Calculated properties

With B3LYP-D4/C-PCM with 12 explicit outer waters, we obtain for the aqueous [Ag(H₂O)₄]⁺ ion (tetrahedral, singlet) an average silver–water bond length of 2.444 Å, a total number of HBs donated to the outer solvating waters of 8 and a no. of H-bonds accepted from outer H₂O of 4.